First-principles data

Within r2SCAN+rVV10, P4O6Se [P2_1/c] is found to have a 3p orbital population per P atom (occupied states) of 1.7, a centroid of the occupied P 3p PDOS (E_VBM = 0) of -4.91 eV, a 2p orbital population per O atom (occupied states) of 4.5, a centroid of the occupied O 2p PDOS (E_VBM = 0) of -5.08 eV, a 4p orbital population per Se atom (occupied states) of 4.4 and a centroid of the occupied Se 4p PDOS (E_VBM = 0) of -1.14 eV.